First-principles data

Mg2NiCl6 (C2/m) by r2SCAN+U+rVV10 shifted to the HSE06 gap -> E_onset (direct absorption, α = 1/μm) 4.68 eV, calculated absorption threshold measured from the band-gap energy 0.20 eV, E_onset (direct absorption, α = 10/μm) 5.13 eV, α at 589 nm (direct transitions only) 0.00 per μm, ideal solar conversion efficiency of a 0.5 micron thick PV cell without phonon-assisted absorption 0.0 %